the aqueous cleavage of the In-O bond of In(OH)2(H2O)-OZn(OH)(H2O)2 (a cluster model of an oxide of In, Ga, Zn or Sn, such as IGZO or ITO) by HF, 3 further explicit waters, etchant at 1 mol/L, a path on which the metal first binds the new group
functional: PBE0-D3(BJ)/SMD//B3LYP-D4
remark: this method missed its lab check; includes the metal's uptake of water; the metal may hold too few waters; forms with a further bridge, which can be much lower, were left out
Gibbs free energy of the reactant complex relative to the separated reactants at 25 °C: -24.4 kJ/mol
first transition-state free energy referenced to the reactants at infinite separation (indium–fluorine bond formation, 25 °C): -5.5 kJ/mol
G(intermediate) − G(separated reactants) at 25 °C (bond intact, new non-aqua ligand on the metal): -35.6 kJ/mol
Gibbs energy of the In–O cleavage transition state (TS2) at 25 °C measured from the reactants at infinite separation: -0.4 kJ/mol
ΔGPC relative to isolated reactants (T = 25 °C): -21.3 kJ/mol

the aqueous cleavage of the In-P bond of In(OH)2(H2O)-PH2 (a cluster model of InP) by OH⁻, 1 further explicit water, etchant at 1 mol/L, hydrolysis
functional: r2SCAN-D4/SMD//B3LYP-D4
remark: this method missed its lab check; includes the metal's uptake of water; the metal may hold too few waters; with so few waters the separated reactants lie too high, so the etchant seems too reactive
Gibbs free energy of the reactant complex relative to the separated reactants at 25 °C: -58.8 kJ/mol
G(TS1) − G(separated reactants) for In–P scission at 25 °C: 45.1 kJ/mol
intermediate Gibbs energy measured from the separated reactants, with the bond broken and no new group other than water on the metal, 25 °C: 34.6 kJ/mol
free energy of the hydrogen-transfer transition state TS2 with respect to the isolated reactants at 25 °C: 29.7 kJ/mol
ΔGPC relative to isolated reactants (T = 25 °C): -24.8 kJ/mol